Calculated properties

Crystal & Space group & Theory & Result \\
\hline
tetragonal BaScHS$_{2}$ & P4/mmm, No. 123 & r2SCAN meta-GGA & m$_{n}$* parallel to the (001) plane 0.44 m_e; electron effective mass along the c axis 0.89 m_e \\
monoclinic SnSi$_{2}$S$_{6}$ & C2/c, No. 15 & r2SCAN meta-GGA & m$_{e}$* at 2° from the (100) plane normal 0.52 m_e; m$_{e}$* along b 1.4 m_e; electron effective mass at 2° from the c axis 7.7 m_e \\